Task: estimate the LC-ωPBE-D3(BJ)/SMD//B3LYP-D4 result for Al–O bond scission in AlF2(H2O)-OAl(OH)2(H2O), a molecular model of Al2O3, via acidic hydrolysis with H3O⁺ in water (with 3 extra water molecules treated explicitly, 1 mol L⁻¹ etchant, via hydrolysis) (remark: this method missed its lab check; the metal has fewer neighbors than in many solids, so may react far more easily than its film; the metal may hold too few waters; ωB97M-V's barriers on metals are below measured ones; forms with a further bridge, which can be much lower, were left out).
Answer: Gibbs free energy barrier at 25 °C (largest rise from the reactants or any preceding minimum) 37.8 kJ/mol and decadic logarithm of the Eyring–Polanyi rate per bond in s⁻¹ at 25 °C with etchant at 1 mol dm⁻³ 6.2

Q: What does ωB97M-V/C-PCM//B3LYP-D4 give for the aqueous oxidation of the Si-Si bond of SiF3-SiH2BH3⁻ (a cluster model of boron-doped silicon) by peracetic acid (1 M etchant, +3 explicit H2O, multi-step oxidation) (remark: this method missed its lab check)?
A: The Gibbs free energy barrier at 25 °C (largest rise from the reactants or any preceding minimum) is 81.4 kJ/mol and the decadic logarithm of the Eyring–Polanyi rate per bond in s⁻¹ at 25 °C with etchant at 1 mol dm⁻³ is -1.5.

Task: estimate the LC-ωPBE-D3(BJ)/SMD//B3LYP-D4 result for Si-O hydrolysis in Si(OH)3-OSi(NH2)3 (SiON cluster model, aqueous, H3PO4-assisted) (with 3 extra explicit water molecules and 1 M etchant, via an associative route) (remark: this method missed its lab check).
Answer: Gibbs free energy barrier at 25 °C (largest rise from the reactants or any preceding minimum) 81.2 kJ/mol and decadic logarithm of the Eyring–Polanyi rate per bond in s⁻¹ at 25 °C with etchant at 1 mol dm⁻³ -1.4

Task: estimate the PBE0-D3(BJ)/SMD//B3LYP-D4 result for the NH3-promoted aqueous-phase hydrolysis of the Si-Ge linkage in the SiH2(OH)-GeH3 cluster representing SiGe (with 3 extra explicit water molecules and 1 M etchant, via an associative route) (remark: this method missed its lab check; ωB97M-V's barriers for Ge and SiGe are far above those from measured etch rates).
Answer: Gibbs free energy barrier at 25 °C (largest rise from the reactants or any preceding minimum) 44.1 kJ/mol and decadic logarithm of the Eyring–Polanyi rate per bond in s⁻¹ at 25 °C with etchant at 1 mol dm⁻³ 5.1

Task: estimate the r2SCAN-D4/SMD//B3LYP-D4 result for the aqueous oxidation of the Si-Ge bond of Si(OH)3-Ge(GeH3)3 (a cluster model of SiGe) by H2O2 (3 further explicit waters, etchant at 1 mol/L, an alternative to the lowest path found, multistep oxidation) (remark: this method missed its lab check; ωB97M-V's barriers for Ge and SiGe are far above those from measured etch rates).
Answer: Gibbs free energy barrier at 25 °C (largest rise from the reactants or any preceding minimum) 56.2 kJ/mol

Task: estimate the r2SCAN-D4/SMD//B3LYP-D4 result for the aqueous cleavage of the Hf-O bond of Hf(OH)3-OZr(OH)3 (a cluster model of doped or mixed HfO2) by acid hydrolysis with H3O⁺ (with 3 extra water molecules treated explicitly, 1 mol L⁻¹ etchant, via hydrolysis) (remark: this method missed its lab check; a lower path may exist; the metal has fewer neighbors than in many solids, so may react far more easily than its film; the metal may hold too few waters; ωB97M-V's barriers on metals are below measured ones; forms with a further bridge, which can be much lower, were left out).
Answer: Gibbs free energy barrier at 25 °C (largest rise from the reactants or any preceding minimum) 58.2 kJ/mol and decadic logarithm of the Eyring–Polanyi rate per bond in s⁻¹ at 25 °C with etchant at 1 mol dm⁻³ 2.6

Task: estimate the r2SCAN-D4/SMD//B3LYP-D4 result for HF2⁻-mediated Si–O bond scission in the SiGe model cluster SiH(GeH3)2-OH in water (with 3 extra explicit water molecules and 1 M etchant, via an associative route) (remark: this method missed its lab check).
Answer: Gibbs free energy barrier at 25 °C (largest rise from the reactants or any preceding minimum) 46.5 kJ/mol and decadic logarithm of the Eyring–Polanyi rate per bond in s⁻¹ at 25 °C with etchant at 1 mol dm⁻³ 4.7

Task: estimate the ωB97M-V/SMD//B3LYP-D4 result for the aqueous oxidation of the Si-Ge bond of SiH2(GeH3)-GeH3 (a cluster model of SiGe) by HOCl (3 further explicit waters, etchant at 1 mol/L, an alternative to the lowest path found, multistep oxidation) (remark: this method missed its lab check; only the oxidant's O transfer was searched, and its Cl transfer may be much faster; ωB97M-V's barriers for Ge and SiGe are far above those from measured etch rates).
Answer: Gibbs free energy barrier at 25 °C (largest rise from the reactants or any preceding minimum) 114.4 kJ/mol

Task: estimate the ωB97M-V/SMD//B3LYP-D4 result for Si–N bond cleavage by water, assisted by acetic acid, in the aqueous phase for the silicon nitride cluster Si(NH2)3–N(SiH3)2 (3 additional explicit waters, etchant concentration 1 mol/L, associative mechanism, alternative to the lowest-energy path located) (remark: this method missed its lab check; ωB97M-V's Si-N barriers are far below those from measured etch rates).
Answer: Gibbs free energy barrier at 25 °C (largest rise from the reactants or any preceding minimum) 60.6 kJ/mol

Task: estimate the ωB97M-V/SMD//B3LYP-D4 result for rupture of the silicon–oxygen bond of the low-k organosilicate model compound Si(CH3)(OH)2-OSiH3 by the F⁻ anion in an aqueous medium (no added explicit waters, c(etchant) = 1 mol dm⁻³, via an associative pathway) (remark: this method missed its lab check; with so few waters the barrier may be far off).
Answer: Gibbs free energy barrier at 25 °C (largest rise from the reactants or any preceding minimum) 33.8 kJ/mol and decadic logarithm of the Eyring–Polanyi rate per bond in s⁻¹ at 25 °C with etchant at 1 mol dm⁻³ 6.9

Q: What does LC-ωPBE-D3(BJ)/SMD//B3LYP-D4 give for the aqueous oxidation of the Si-Si bond of SiH(OH)-SiH2 in the ring SiH(OH)(SiH2)3 (a cluster model of amorphous silicon) by HO2⁻ (1 M etchant, +3 explicit H2O, multi-step oxidation) (remark: this method missed its lab check)?
A: The Gibbs free energy barrier at 25 °C (largest rise from the reactants or any preceding minimum, including off-path minima) is 48.5 kJ/mol and the decadic logarithm of the Eyring–Polanyi rate per bond in s⁻¹ at 25 °C with etchant at 1 mol dm⁻³ is 4.3.

Q: What does ωB97M-V/SMD//B3LYP-D4 give for the wet-etch reaction in which aqueous HF2⁻ breaks the Ge-Ge bond of germanium modeled as a Ge(GeH3)(OH)2-GeH3 cluster (with 6 extra explicit water molecules and 1 M etchant, via an associative route) (remark: this method missed its lab check; ωB97M-V's barriers for Ge and SiGe are far above those from measured etch rates)?
A: The Gibbs free energy barrier at 25 °C (largest rise from the reactants or any preceding minimum) is 123.1 kJ/mol, the decadic logarithm of the Eyring–Polanyi rate per bond in s⁻¹ at 25 °C with etchant at 1 mol dm⁻³ is -8.8 and the Eyring log(k_2/M⁻¹ s⁻¹) per bond at 25 °C and infinite dilution is -8.8.

Q: What does PBE0-D3(BJ)/SMD//B3LYP-D4 give for hydrolysis of the Si–Si bond in the SiGe cluster model Si(OH)3-Si(GeH3)3 in aqueous solution (in pure water, 3 extra waters treated explicitly, associative pathway other than the most favorable one found) (remark: this method missed its lab check)?
A: The Gibbs free energy barrier at 25 °C (largest rise from the reactants or any preceding minimum) is 81.1 kJ/mol.

Task: estimate the ωB97M-V/C-PCM//B3LYP-D4 result for Si–O bond scission in Si(OSiH3)(OH)2-OSiH3, a molecular model of SiO2, via acidic hydrolysis with H3O⁺ in water (with 2 extra explicit water molecules and 1 M etchant, via an associative route) (remark: this method missed its lab check; probably too high, as the hydronium must stay beside the bond).
Answer: Gibbs free energy barrier at 25 °C (largest rise from the reactants or any preceding minimum) 81.6 kJ/mol and decadic logarithm of the Eyring–Polanyi rate per bond in s⁻¹ at 25 °C with etchant at 1 mol dm⁻³ -1.5

Task: estimate the LC-ωPBE-D3(BJ)/SMD//B3LYP-D4 result for HF2⁻-mediated In–O bond scission in the In2O3 model cluster InCl2(H2O)-OIn(OH)2(H2O) in water (3 additional explicit water molecules, 1 M etchant, pathway in which the metal first binds the incoming group) (remark: this method missed its lab check; the metal has fewer neighbors than in many solids, so may react far more easily than its film; the metal may hold too few waters; ωB97M-V's barriers on metals are below measured ones; forms with a further bridge, which can be much lower, were left out).
Answer: Gibbs free energy barrier at 25 °C (largest rise from the reactants or any preceding minimum) 41.8 kJ/mol and decadic logarithm of the Eyring–Polanyi rate per bond in s⁻¹ at 25 °C with etchant at 1 mol dm⁻³ 5.5

Q: What does r2SCAN-D4/SMD//B3LYP-D4 give for Ge–Si bond cleavage in GeH3-SiH3 (a cluster model of SiGe) by HF together with H3O⁺ in aqueous solution (3 further explicit waters, etchant at 1 mol/L, its parts already together, an alternative to the lowest path found, dissociative path) (remark: this method missed its lab check; rough, as a constrained structure stands in for a saddle; ωB97M-V's barriers for Ge and SiGe are far above those from measured etch rates)?
A: The Gibbs free energy barrier at 25 °C (largest rise from the reactants or any preceding minimum) is 184.1 kJ/mol.